* the gas-phase abstraction Sn(CH3)4 + CF3 → Sn(CH2)(CH3)3 + CHF3: r2SCAN-D4//ωB97X-D3(BJ) enthalpy change from reactants to products at 298 K -10.5 kJ/mol
* 3C-SiC (F-43m) containing 3.0×10²¹ cm⁻³ of substitutional Mg_Si (6.25% of the Si sublattice), periodic neutral impurities, r2SCAN lattice of the undoped host, spin-orbit coupling neglected: LAK on r2SCAN geometries (remark: not checked against measurements; its carriers are neither clearly free nor bound; the valence band edge is ill-defined) theoretical mean position of the second-lowest minority-spin-channel impurity band within the gap with respect to the valence-band top 0.51 eV, theoretical bottom of the second-lowest minority-spin impurity band in the gap above the valence band edge 0.35 eV, theoretical top of the second-lowest minority-spin impurity band in the gap above the valence band edge 0.72 eV, fractional occupancy of the second-lowest impurity band in the band gap, minority spin 5 %, fraction on Mg of the second-lowest minority-spin impurity band in the band gap 5 %, proportion of the second-lowest in-gap impurity band localised on the neighbours of Mg (minority spin) 47 %
* HfN (Fm-3m), free-standing 0.39 nm thick (111) film, 3 atomic layers, both faces Hf-terminated, 300 K, current along [1-21]: RPBE on rescaled r2SCAN geometries (remark: not checked against measurements) ballistic conductance per unit width at E − EF = -0.2 eV 7.38 G₀/nm, ballistic conductance per unit width at E − EF = -0.1 eV 6.43 G₀/nm, ballistic conductance per unit width at E − EF = +0.1 eV 5.19 G₀/nm, ballistic conductance per unit width at E − EF = +0.2 eV 5.59 G₀/nm
* a-GaZnO (Ga:Zn = 1:5), O atom (bonded to 1 Ga and 3 Zn; 3.26 Å from the defect) at interstitial H (charge +1; as a hydroxyl; nearest metals Zn at 2.4 Å, Ga at 2.5 Å, Zn at 2.6 Å, Ga at 2.6 Å and Zn at 2.8 Å): LAK on r2SCAN geometries (remark: such values missed their lab check; a learned potential made the glass) ¹⁷O NMR quadrupolar coupling parameter C_Q 2.44 MHz
* TaC (Fm-3m), in shear on (111) along [11-2], other stresses relaxed: r2SCAN meta-GGA (remark: not checked against measurements; approximate; only a few wavevectors were tested) soft-phonon-limited theoretical strength (true stress) 26.0 GPa, engineering shear strain γ at first instability 10.6 %
* WF₆ on non-crystalline Si₃N₄ with surface densities of 4.3 F and 4.3 NH per nm², coverage 0.86 per nm², reacted: split into WF5 (on N) and F (on Si), 1 W-F bond opened: rev-vdW-DF2//r2SCAN+rVV10 (remark: not checked against measurements; one small patch, and a learned potential made the glass; the surface is metastable, as it has a lower form; other products may be lower) ΔE_ads, reactive, from the gas phase (exothermic < 0) -0.83 eV
* gaseous CrOBr, name: bromooxochromium: G0W0@ωB97X-D3(BJ)//ωB97X-D3(BJ) (remark: not checked against measurements) ionisation energy of occupied level 13, counted from the highest, degenerate levels grouped 23.7 eV, ionisation energy of occupied level 14, counted from the highest, degenerate levels grouped 28.2 eV, ionisation energy of occupied level 15, counted from the highest, degenerate levels grouped 28.9 eV
* cubic PtAl intermetallic (P2₁3), isolated 1.22 nm thick (100) slab, 10 atomic planes, top and bottom Al/Pt-terminated and truncated 0.92 Å above the next Al/Pt plane, ordered F adatoms on the top face at a coverage of 4.2 nm⁻², 300 K, in-plane transport along the better-conducting <100> axis: PBEsol on rescaled r2SCAN geometries (remark: not checked against measurements) width-normalized ballistic conductance 4.24 G₀/nm, ballistic conductance per unit cross-sectional area 0.270 ×10¹⁵ S/m², per-area ballistic conductance ratio (G/A)/(G/A)_bulk 1.29, conductivity relative to bulk at the same constant relaxation time 1.17, ballistic conductance relative to the clean film along the same crystal direction 0.848